First-principles data

tetragonal yttrium platinum gallium silicide (YPt2GaSi) (#129) | PET-OMAD-S (machine-learned potential) | bulk modulus K 139 GPa
hexagonal zirconium aluminum nitride (Zr5Al3N) (#193), S_{N}, sublattice concentration 1/4 | TPSS | density of states within about 0.4 eV of the Fermi energy 0.728 states/eV per atom
(100)-oriented tetragonal intermetallic Zr2Co2Sn surface (#127), t_film = 7.1 Å | LDA | density of states within about 0.2 eV of the Fermi energy 0.934 states/eV per atom
InSiTe3, neutral In vacancy in a sheet, 30-atom cell | r2SCAN (remark: doubtful: the moment doesn't fit the electron count, so bands are partly filled on this k-mesh) | net magnetic moment of the simulation cell (spin only) 2.016 μ_B | largest local magnetic moment (spin contribution) 0.154 μ_B